Calculated properties

MgO [Fm-3m], H migration by the interstitial mechanism, path: the lowest for long-range travel, charge +1
functional: r2SCAN
remark: a rival form or path lies close; not checked against measurements
activation energy for migration under hydrostatic strain, volume change -1.5%: 0.328 eV
activation energy for migration under hydrostatic strain, volume change +1.5%: 0.343 eV
migration energy at -2% biaxial strain in the (001) plane for the most favorable orientation: 0.295 eV
migration energy at +2% biaxial strain in the (001) plane for the most favorable orientation: 0.305 eV
Em under [110] uniaxial stress at -1% strain (most favourable orientation): 0.294 eV
Em under [110] uniaxial stress at +1% strain (most favourable orientation): 0.277 eV

isolated neutral Co–Tl atom pair, lowest state found, E_int/Vnn, with Vnn the nuclear repulsion energy
functional: scalar-relativistic r2SCAN
remark: not checked against measurements
ratio of the interatomic potential to the unscreened nuclear Coulomb repulsion at 0.8 Å: 0.0119
ratio of the interatomic potential to the unscreened nuclear Coulomb repulsion at 0.9 Å: 0.00823

β-Si3N4 [P63/m], Au(i), net magnetization 1 μB (q = 0), 0 μB (q = -1)
functional: HSE06
remark: such energies were too low in their lab check
vertical optical emission energy, conduction band to defect, charge 0 before capture: 1.44 eV
vertical electron photoionization energy of the defect in charge state -1: 3.14 eV
Eem for hole capture at q = -1 (vertical, if radiative): 2.62 eV
vertical excitation energy from the VBM to the defect level, initial charge state 0: 4.33 eV

interstitial C at the asymmetric 64° grain boundary (8 -9 1 12)/(3 2 -5 -18) in hcp Ru, site ranked 9 of 106 from the most stable by a learned potential, 0.8 solute atoms per nm²
functional: LAK + Landauer transport
remark: the same calculation in r2SCAN missed its lab check on pure metals' clean boundaries
ΔγGB (specific resistance change from the clean GB): -0.008 fΩ m²
Sharvin-corrected specific resistance: 0.690 fΩ m²
mean electron reflectivity seen from the (8 -9 1 12) grain: 53.5 %
mean electron reflectivity seen from the (3 2 -5 -18) grain: 55.4 %
area-normalized Landauer conductance: 0.7889 ×10¹⁵ S/m²

La-substituted wurtzite Al0.75Sc0.25N (16.7% cation-site substitution), 0 GPa, one Al28Sc12La8N48 quasirandom supercell, spatially uniform +P to −P switching through P6_3/mmc
functional: PBEsol
remark: the same calculation in r2SCAN+rVV10 missed its lab check; real films switch at far lower fields
intrinsic coercive field from the maximum slope of the switching path, forward: 15.0 MV/cm
intrinsic Ec from the steepest slope of the path (backward): 23.0 MV/cm

a-InGaZnO4 model prepared by cooling at 270 K/ps, O atom (bonded to 1 In, 1 Ga and 1 Zn; to 2 In, 1 Ga and 1 Zn without the defect; 2.33 Å from the defect) at an O vacancy holding two H (charge +2; as one H on metal and a hydroxyl; the missing O was bonded to 2 In and 2 Zn; nearest metals Zn at 1.7 Å, Zn at 1.9 Å, In at 2.9 Å, In at 3.4 Å and Ga at 3.5 Å)
functional: r2SCAN
remark: not checked against measurements; a learned potential made the glass; includes a lasting rearrangement of the glass; without the cell's charged background, about 0.2 eV higher per unit of positive charge; with the core hole its sign may differ
ΔEB(O 1s, initial state) with respect to the pristine-film O average: -0.39 eV
initial-state O 1s core-level binding energy shift relative to the same atom in the defect-free structure: -0.28 eV

amorphous In-Ga-Zn oxide (In:Ga:Zn = 1:2:1), O atom (bonded to 1 In and 2 Ga; 3.19 Å from the defect) at an O vacancy holding two H (charge +2; as one H on metal and a hydroxyl; the missing O was bonded to 1 In, 2 Ga and 1 Zn; nearest metals Zn at 1.8 Å, In at 2.0 Å, Ga at 2.4 Å, Ga at 2.8 Å and Ga at 3.2 Å)
functional: r2SCAN
remark: such values missed their lab check; a learned potential made the glass; includes a lasting rearrangement of the glass
C_Q (e²qQ/h) of ¹⁷O: 5.42 MHz
η (EFG): 0.64

α-cristobalite SiO2(101) slab with single (Q3) silanols at a coverage of 4.9 nm⁻², F atom (bonded to Ta; F-Ta 1.87 Å; one of 4 alike) of intact adsorbed TaF5, surface concentration Γ = 0.61 nm⁻²
functional: r2SCAN on r2SCAN+rVV10 geometries
ground-state Bader charge of F: -0.63 e
Bader charge on core-ionised F, counting the hole's positive charge: 0.07 e
gain in QTAIM electron population of the adsorbate due to the core hole (exaggerates the charge transfer): 0.07

the reaction CH3C(CH)NCCH3* → CH3C(CH)N* + CH3C* on Si-terminated CoSi2(111)
functional: harmonic transition-state theory on RPBE//rev-vdW-DF2
log10 kf(200 °C) in s⁻¹: 5.0
log10 kf(300 °C) in s⁻¹: 6.5
log10 kf(400 °C) in s⁻¹: 7.6
log10 of the backward rate constant in site⁻¹ s⁻¹ at 300 °C and unit coverages: 6.0

Co(CH3N(CH3)CH2CHN(CH3)CH3)Cl2 adsorbed on a (110)-oriented CoAl substrate with a mixed Al/Co terminating layer
functional: optB88-vdW//rev-vdW-DF2
remark: the same calculation in rev-vdW-DF2 missed its lab check; some starts fell apart, so it may be short-lived
formation energy referenced to solid Co and gas-phase CH4, NH3, HCl and H2: 3.01 eV

tetragonal GeO2, N(O), charge +2, spin 1/2, about C1 symmetry, nucleus: N with 1 O at 1.41 Å and 2 Ge at 1.86 to 2.04 Å, part of the defect and with the most spin
functional: HSE06
remark: this charge is never the stable one
principal component of A(¹⁴N) with the smallest absolute value: 1.77 MHz
¹⁴N A-tensor eigenvalue of intermediate magnitude: 3.99 MHz
A(¹⁴N) principal value (largest in magnitude): 131 MHz
core spin-polarisation contribution to the ¹⁴N Fermi contact term: -43.4 MHz

isolated neutral Mg–Fe atom pair, unrestricted formalism, lowest electronic state obtained
functional: scalar-relativistic r2SCAN
remark: spin-contaminated, so the true ground state's may differ
2M_S at R = 2.4 Å: 4

amorphous AlOF, reaction Al* + 3 F* + 3 SiBr4(g) → Al vacancy + AlBr3(g) + 3 SiFBr3(g) at a top Al atom (originally bonded to 4 F and 2 O), in a rebuilt form of the surface, 1.39 nm² cell
functional: rev-vdW-DF2//r2SCAN+rVV10
remark: r2SCAN+rVV10 missed its lab check on which materials etch; one site of one small amorphous model
overall energy of reaction per atom etched: 3.96 eV

cubic Pt [Fm-3m], free-standing (111) slab, 2.94 nm thick,, 13 atomic layers thick, [1-21] transport direction, T = 300 K
functional: RPBE on rescaled PBEsol geometries
remark: not checked against measurements
ballistic conductance per unit width at E − EF = -0.2 eV: 66.7 G₀/nm
ballistic conductance per unit width at E − EF = -0.1 eV: 69.8 G₀/nm
ballistic conductance per unit width at E − EF = +0.1 eV: 54.8 G₀/nm
ballistic conductance per unit width at E − EF = +0.2 eV: 45.0 G₀/nm

hydroxylated (0001) surface of wurtzite ZnO with 5.6 bridging OH groups per nm², reaction SiMe3(NMe2) → SiMe3* + NMe2* (SiMe3(NMe2) = (dimethylamino)trimethylsilane), in-plane cell area 1.08 nm², pressure of the gas 10 Pa
functional: transition-state theory on rev-vdW-DF2//r2SCAN+rVV10
remark: this method missed its lab check on sticking probabilities; other bonds change too; the polar slab has an unscreened field; the saddle may be that of another motion
log10(k_−1/s⁻¹) for the reverse step at 250 °C: -1.8

fcc copper (111) junction containing 12 fluorine atoms per square nanometre at the interface, from bottom to top, no twist between close-packed directions, aligned leads
functional: r2SCAN + Landauer transport
remark: this method missed its lab check on sharp joins of pure metals; an idealized interface
Sharvin-corrected specific resistance: 7.28 fΩ m²
R̄: 89.0 %
area-normalized Landauer conductance: 0.1223 ×10¹⁵ S/m²

bare (-111)-oriented monoclinic ZrO2 surface, ordered monolayer of the phosphonic acid C11H25O3P (R-PO(OH)2 → RPO3H* + H*, R = undecyl, H* on a surface anion), areal density 4.51 nm⁻², 2-molecule supercell
functional: r2SCAN+rVV10 on rev-vdW-DF2 geometries
remark: not checked against measurements; a proton has passed between the heads, so the equation gives their average form
average reaction energy per adsorbate (uncoated surface and gas as reference, negative = favourable): -3.62 eV

oxygen vacancy near the a-SiO2/a-InGaZnO4 interface, interface 1, depth 3.2 Å into a-SiO2, 2 silicon neighbors
functional: HSE06
remark: one site in one model; one charge is only metastable; includes a wider rearrangement of the stack; not converged with the cell's size; this method missed its lab check; includes rebonding
configuration coordinate displacement ΔQ for the +2/+1 transition: 26.5 amu^½ Å

intermediate in the aqueous cleavage of the Si-C bond of Si(OSiH3)3-CH3 (a cluster model of a low-k organosilicate) by F⁻, 3 further explicit waters, etchant at 1 mol/L, associative path; at this point: adduct
functional: ωB97M-V/SMD//B3LYP-D4
Wiberg bond order between the central Si and the leaving C: 0.78
partial charge on the central Si from IAO population analysis: 1.79 e
partial charge on the leaving carbon from intrinsic atomic orbital analysis: -0.91 e
Wiberg bond index (WBI) for the new Si-F bond: 0.45

tetragonal Zr3P [P42/n]
functional: r2SCAN+rVV10//rev-vdW-DF2
remark: not checked against measurements
enthalpy of formation at 298 K from solid Zr and black phosphorus (harmonic approximation): -0.973 eV atom⁻¹

chlorine incorporated in place of oxygen in an amorphous Ga-Zn-O network (Ga-to-Zn ratio of 2 to 1), in place of an O atom that had two Ga neighbors at 1.84 and 1.88 Å and one Zn neighbor at 1.96 Å
functional: r2SCAN
remark: a learned potential made the glass; not checked against measurements; one site in one model
V_O filling energy per ½Cl2 (charge 0 vacant, +1 occupied, εF at the CBM, negative if energy is released): -2.05 eV
V_O filling energy per ½Cl2 (charge +2 vacant, +1 occupied, εF at the CBM, negative if energy is released): -2.65 eV

gas-phase reaction [VH4]2 → 2 VH4
functional: PBE0-D3(BJ)
remark: not checked against measurements; a species has a lower, rearranged form
dissociation enthalpy at 298 K: 261.1 kJ/mol
reaction entropy at 298 K and 1 bar: 155 J/(mol K)

wurtzite GaN [P63mc], interstitial Co, charge +2, spin 3/2, about C3v symmetry, nucleus: Ga with 4 N at 1.90 to 2.02 Å and 1 Co at 2.58 Å, 2.58 Å from the atom with the most spin, mean of 3 alike
functional: r2SCAN on HSE06 geometries
remark: the sign means little, as η is near 1
⁶⁹Ga quadrupole coupling constant: -26.6 MHz

bare W(110), (tert-butylimido)tris(dimethylamido)tantalum adsorbed on a full inhibitor layer of (dimethylamino)trimethylsilane (bound by SiMe3(NMe2) → SiC5H14N* + ½ H2; 2.0 per nm²), 1.48 nm² cell
functional: transition-state theory on optB88-vdW//r2SCAN+rVV10
remark: not checked against measurements; with estimated vibrations
log10 k_des (k_des in s⁻¹) for desorption of the intact molecule at 150 °C: 9.5
log10 k_des (k_des in s⁻¹) for desorption of the intact molecule at 250 °C: 11.5
log10 k_des (k_des in s⁻¹) for desorption of the intact molecule at 350 °C: 12.8

amorphous ternary oxide containing indium and gallium in a mole ratio of 1 to 2, In atom (bonded to 6 O; 2.68 Å from the defect) at interstitial H (charge +1; as a hydroxyl; nearest metals Ga at 2.4 Å, In at 2.5 Å, Ga at 2.6 Å, In at 2.7 Å and Ga at 2.8 Å)
functional: r2SCAN
remark: such values missed their lab check, which had only other elements; a learned potential made the glass; the sign means little, as η is near 1
quadrupole coupling constant C_Q of ¹¹⁵In: 168 MHz
η (EFG): 0.94

gas-phase ligand-exchange reaction SiHCl3 + AlH3 → SiH2Cl2 + AlH2Cl
functional: PW6B95-D3(BJ)//ωB97X-D3(BJ)
remark: not checked against measurements
enthalpy of reaction at 298 K: -69.9 kJ/mol

amorphous SiO2 with an amorphous Y2O3 overlayer, Y atom (bonded to 7 O at 2.25 to 2.64 Å; 2.8 Å into the amorphous Y2O3 from the interface) in a stack
functional: HSE06 ΔSCF
remark: atoms' shifts narrowly missed their lab check; one small model of the interface
Y 3d XPS peak shift towards higher binding energy from the average position inside the amorphous Y2O3: 0.01 eV

cubic Cu2O [Pn-3m], Hf(Cu)
functional: r2SCAN with HSE06 band edges
remark: a further charge may be stable
highest stable charge q: 3 e
minimum stable charge state: 1 e

orthorhombic PtSi [Pnma], (011) surface plane, outer planes as cut: Pt2/Pt2/Si2/Si2 at depths of 0.0/0.4/1.2/2.2 Å, axes: 5.7 × 3.6 × 6.0 Å
functional: RPBE//rev-vdW-DF2
remark: not checked against measurements
surface energy (at mid-range chemical potentials): 1.34 J/m2

(10-10)-cut slab of B4 (wurtzite, P63mc) AlN with 6 cationic layers and vacuum on both sides, 2×1 lateral supercell (A = 31 Å²), top and bottom surfaces each carrying 2 HF
functional: r2SCAN+rVV10
remark: not checked against measurements; sensitive to the arrangement of H; the k-mesh can miss a band edge
ionization energy averaged over both surfaces: 8.51 eV
electron affinity E_vac − EC (avg. of both sides): 3.38 eV
calculated band-gap energy (counting any surface states): 5.13 eV

cubic GaP [F-43m], C_P at the (111) CTB, rotational twin, charge state -1
functional: r2SCAN (VASP)
remark: not checked against measurements; uncertain by about 0.005 eV from the potential step across the fault
dopant segregation energy at the site closest to the fault plane, taken from the side of the polar fault with the lower dopant energy, negative values meaning segregation is favored: 0.040 eV
dopant segregation energy at the most favorable site near the fault, taken from the side of the polar fault with the lower dopant energy, negative values meaning segregation is favored: 0.002 eV

gas-phase dissociative electron attachment e⁻ + Mo(allyl) → Mo⁻ + allyl
functional: r2SCAN-D4//ωB97X-D3(BJ)
remark: not checked against measurements
thermodynamic threshold energy at 0 K: 1.25 eV